DFT results

- In2Ga2AlAs5 [R3m, no. 160], (11-20)-oriented surface, film thickness 8.3 Å: DFT (r2SCAN) (remark: doubtful: it includes the strain energy of another functional's geometry) surface energy 0.62 J/m2